Calculations on Zn₄Cd₂MgO₇ [Cm] (+1% biaxial (001) strain at constant perpendicular cell length) with DFT (r2SCAN) (remark: without LO-TO splitting) yield a highest optical phonon frequency at Γ of 545 cm-1.
As measured, unstrained LaScO3 (Pnma) has a static permittivity of 30 (298 K). With DFT (PBEsol), we obtain for orthorhombic lanthanum scandate [Pnma] (+2.4% uniaxial deformation along [010], cell otherwise fixed) a static dielectric constant ε0 of 34.7.
With DFT (PBEsol), we obtain for CoW₃ [Pm3̄n] a cell volume per atom of 14.4 Å³ per atom.
Calculations on Cu₂B₂STeSe₂ [C2] with DFT (PBEsol) yield a cell volume per atom of 16.8 Å³ per atom.